* triclinic zinc phosphate in P1̄: DFT-r2SCAN formation energy -2.12 eV per atom; vs experiment: Zn3(PO4)2 (phase not stated): formation enthalpy -2892 kJ/mol (298 K)
* rhombohedral CrGa in R3̄m: DFT-PBEsol formation energy 0.02 eV per atom